When SnTiN2 (R-3m) is calculated with PET-OMAD-S (machine-learned potential), the formation energy is -0.61 eV per atom. We ran LDA on In3V3N8 (P-6, No. 174) (remark: doubtful: it includes the strain energy of another functional's geometry) and found that its formation energy is -0.42 eV per atom. When HfZrNbN3 (P3m1, No. 156) is calculated with PW91, the formation energy is -1.54 eV per atom. We ran GGA-PBE on HfRuSi2 (Pmma) and found that its formation energy is -0.52 eV per atom. When SrLaMn4O7 (P2_1, No. 4) is calculated with PBE+U, the formation energy is -2.48 eV per atom. When Pb2HfSnO6 (Fm-3m, No. 225) is calculated with GGA-PBEsol, the formation energy is -2.07 eV per atom. We ran r²SCAN on Fe3Pd (P-6m2) (remark: doubtful: it includes the strain energy of another functional's geometry) and found that its formation energy is 0.19 eV per atom. When Ga3Al5As8 (P3m1, No. 156) (P3m1 configuration, 38% heteroatomic pairs) is calculated with GGA-PBE, the formation energy is -0.43 eV per atom. When GeBi3InSe7 (P3m1, No. 156) is calculated with r²SCAN (remark: doubtful: it includes the strain energy of another functional's geometry), the formation energy is -0.43 eV per atom. We ran GGA-PBE on Mn2Au (I4/mmm, No. 139) (remark: not the ground state) and found that its formation energy is 0.17 eV per atom. When Ag3Al4 (Amm2, No. 38) is calculated with PET-MAD-S 1.6 (machine-learned potential), the formation energy is 0.06 eV per atom. When GaAl2BBi4 (P3m1, No. 156) is calculated with GGA-PBE, the formation energy is 0.34 eV per atom. When TaSiC2 (P3m1) is calculated with PW91 (remark: doubtful: it includes the strain energy of another functional's geometry), the formation energy is -0.01 eV per atom. When Cd4S3Se (P3m1) is calculated with PET-MAD-S 1.6 (machine-learned potential), the formation energy is -0.81 eV per atom. We ran PET-MAD-S 1.6 (machine-learned potential) on CuAu-type copper indium telluride and found that its formation energy is -0.37 eV per atom. As measured, CuInTe2 (I-42d) has a formation enthalpy of -107.1 kJ/mol. When HfTiMo2Si4 (Pmm2, No. 25) is calculated with SevenNet-0 (machine-learned potential) (remark: doubtful: it relaxed to a cell whose proportions differ from the given one's by over 8%), the formation energy is -0.47 eV per atom.